First-principles data

Calculations on trigonal OsCo2SrO6 (P-31c) with r2SCAN+U (remark: the magnetic order is undecided) yield a magnetization M of 0.40 μB per atom. Calculations on cubic TlHg (Pm-3m) with DFT-r2SCAN yield a magnetization M of 0.00 μB per atom.